Calculated properties

Mn5Ge3(10-10) on top of AlInP2(100) [zincblende (110)]; r2SCAN+rVV10 (remark: this method failed a lab check: work of separation); interface separation energy: 1.24 J/m^2
MgS(100) covered by ZrIr3(100); r2SCAN+rVV10 with HSE06 band edges (remark: this method failed a lab check: a barrier's change between two metals on one substrate); Schottky barrier height for electrons: 0.95 eV; Schottky barrier height for holes: 2.89 eV
GaSb(100)/InAs(100) interface, coincidence cell 3; hybrid DFT (HSE06); VBO (film relative to the substrate): 0.61 eV [lab value: the interface of GaSb with InAs: valence band offset = 0.51 eV (in size, (100) face, InAs grown on GaSb at about 500 C, optical)]
a-Zr0.9Ba0.1O1.9/4H-SiC; dielectric-dependent PBE0 (remark: a learned potential made the glass); calculated energy gap of the insulator: 5.571 eV
monoclinic Al2O3(100) covered by Ti(0001); r2SCAN+rVV10 with HSE06 band edges (remark: this method failed a lab check: a barrier's change between two metals on one substrate); Schottky barrier height for electrons: 1.52 eV; Schottky barrier height for holes: 5.12 eV
NbFeTe3 homobilayer; r2SCAN+rVV10 (remark: this method failed a lab check: work of separation); separation work: 0.338 J/m^2
SnSb2Te4(0001) on top of cubic GeTe(111); r2SCAN+rVV10; interface separation energy: 0.49 J/m^2; shortest distance across the interface: 3.14 Å; interface dipole potential step ΔV: -0.13 eV
Mo(110) deposited on B-terminated MgB2(0001); r2SCAN+rVV10 (remark: this method failed its lab check); work of interfacial separation per unit area: 6.03 J/m^2; metal–substrate work of adhesion Wa (not exceeding 2σ_metal): 6.03 J/m^2; contact angle: 38 degrees